Simulation summary

hybrid DFT (HSE06) predicts that CdBeTe2 in Pna21 has a calculated band gap of 2.73 eV.

DFT-PBEsol predicts that Ti3CSe in No. 63 has a shear modulus of 92 GPa and a Young's modulus of 231 GPa.

HSE06 with spin-orbit coupling where it matters, at 300 K predicts that HgCd3S4 in No. 215 has a density-of-states mass of the holes in HSE06 of 1.71 mₑ.

DFT (r2SCAN) gives W2N in P63/mmc a net magnetic moment of 0.00 μB/atom.

DFT (r2SCAN) gives LaCu2Si2 in No. 139 a density of 6.28 g/cm³, a cohesive energy of 4.83 eV/atom and a states at Fermi level of 0.28 per eV per atom.

DFT (r2SCAN) gives In2(CN2)3 in No. 167 a depth of the self-trapped hole's level of 1.03 eV and a hole self-trapping energy of 0.27 eV.

HSE06+D3 predicts that Bi2Se3 (bismuth(III) selenide) in No. 166 has a net magnetic moment of 0.00 μB/atom.

r²SCAN+rVV10 gives wurtsalt ZnZrN2 in P3m1 (remark: no self-trapped carrier was found) a hole self-trapping energy of 0.00 eV.

an optimally tuned hybrid (PBE-based) predicts that stannite Cu2BeSnS4 has a tuned share of exact exchange at short range of 25.5 % and a spread of the Wannier function that it's tuned on of 0.83 Å².

r²SCAN+rVV10 gives Cu2GaSe3 in No. 9 a net magnetic moment of 0.00 μB/atom.

RPBE gives a (112)-oriented Sc2Cu2Si3 surface in No. 63 (slab: large) an adsorption energy of O by RPBE of -1.41 eV.

DFT (r2SCAN) gives the (10-1) surface plane of Sr2GeO4 (strontium orthogermanate) in No. 14 an ionization energy of 5.76 eV.

DFT (r2SCAN) gives ferrielectric copper indium thiophosphate (remark: or more) a hole mass in the heaviest direction of 50 mₑ.

DFT (r2SCAN) gives Y2ZrO5 in Cmcm a volume of 15.6 Å³/atom.

r²SCAN+rVV10 predicts that Nb3S4 in No. 176 has a volume of 19.3 Å³/atom.

r²SCAN+rVV10 gives SrCu2As2 in No. 139 a formation energy of -0.61 eV/atom.

r²SCAN+rVV10 gives Ni5Rh6 in No. 2 (remark: 71% if the elements aren't told apart) a share of the equilibrium shape on its main form of face of 18 %.

HSEsol gives MnInAlSe4 in I-4 a volume of 26.3 Å³/atom.

DFT (r2SCAN) predicts that a (201)-oriented BaSr3Ti4O12 surface in No. 123 has a surface energy of 1.30 J/m2.

DFT (r2SCAN) predicts that a (100)-oriented NaZnGe surface in No. 14 has a surface energy of 0.44 J/m2.

r²SCAN+rVV10 predicts that Ti5Cu3 in No. 123 (remark: the magnetic order is undecided) has a largest atomic moment of 0.80 μB, a magnetisation of 0.00 T, a size of the spin polarisation at Fermi level of 0.00 % and a lead of parallel spins over the best other order of -1 meV per magnetic atom.

hybrid DFT (HSE06) predicts that stannite-type copper magnesium tin selenide has a calculated band gap of 1.04 eV.

r²SCAN+U gives Mg14CdFeSi8O32 in No. 2 a shear modulus of 78 GPa and a Young's modulus of 196 GPa.

DFT (r2SCAN) gives PaMnGe in C2/m a volume of 18.0 Å³/atom.

DFT (r2SCAN) gives BiScO2 in No. 194 a net magnetic moment of 0.00 μB/atom.

r²SCAN+rVV10 predicts that CaEu2Ga in No. 123 has a largest atomic moment of 6.93 μB, a magnetisation of 0.00 T, a size of the spin polarisation at Fermi level of 0.00 % and a lead of parallel spins over the best other order of -47 meV per magnetic atom.

r²SCAN+rVV10 gives BaPbSi2O6 in No. 63 a shear modulus of 39 GPa and a Young's modulus of 99 GPa.

GIPAW in r²SCAN-L, on the structure from r²SCAN predicts that PbTi2SnO6 in No. 38 (element: O) has a mean shift of ¹⁷O of 499 ppm and a largest span of ¹⁷O's shielding of 881 ppm.

DFT-PBEsol gives the (110) surface of Cr7C3 in Pnma (no spin) a surface energy of 3.50 J/m2.

r²SCAN+U predicts that alpha-manganese molybdate (element: O, face: (0 0 1)) has an energy of a vacancy of O in a face of 3.70 eV.

RPBE predicts that a (001)-oriented Tb2Pd5Ge2 surface in No. 123 has an adsorption energy of O by RPBE of -1.54 eV, an adsorption energy of CO by RPBE of -0.90 eV and an adsorption energy of O less that of CO by RPBE of -0.641 eV.

hybrid DFT (HSE06) gives Ga(NO2)(NO3)4 in No. 5 a calculated band gap of 3.72 eV.